First-principles data

r2SCAN0 predicts that Ba24TiSi7O40 [#119] has a calculated band gap of 5.84 eV.
HSE06 predicts that Mg4ScAl3Cr4S16 [#10] has a calculated band gap of 2.73 eV.
r2SCAN predicts that Fe5Co6Ga [#71] has a calculated band gap of 0.00 eV.
HSE06 predicts that orthorhombic LaInO3 has a calculated band gap of 4.34 eV.
r2SCANh gives Ag18In9Al8BO36 [#164] a calculated band gap of 1.84 eV.
HSE06 gives La2NiCoO6 [#148] a calculated band gap of 1.71 eV.
HSE06 predicts that ErPO4 [#141] (remark: 4f levels left out) has a calculated band gap of 8.09 eV.
r2SCAN gives ScRuAl [#107] a calculated band gap of 0.00 eV.
G0W0 with spin-orbit coupling gives Sr23CaHf4O32 [#65] a calculated band gap of 5.80 eV.
PBE0 predicts that orthorhombic Lu2Mo3O12 has a calculated band gap of 6.38 eV.
HSE06 gives AgAlSnS4 [P4122] a calculated band gap of 1.81 eV.
HSE06 predicts that K2Mg3SiP4 [#72] has a calculated band gap of 2.28 eV.